| Compound | Space group | Case | Theory | Remark | Isotropic hyperfine coupling constant of ¹⁷⁷Hf [MHz] | Dipolar ¹⁷⁷Hf hyperfine coupling constant T (A∥ = a_iso + 2T) [MHz] |
|---|---|---|---|---|---|---|
| HfO2 | Pca21 | F on O's site next to Zr on Hf's site, charge 0, spin 1/2, on the O site with 3 Hf at a mean 2.10 Å, about C1 symmetry, nucleus: Hf with 7 O at 2.06 to 2.25 Å, 3.22 Å from the atom with the most spin | r²SCAN on HSE06 geometries | hardly checked against measurements for such a metal; the electron may be partly the host's own; the isotropic part lacks core polarization | -16.1 | 3.35 |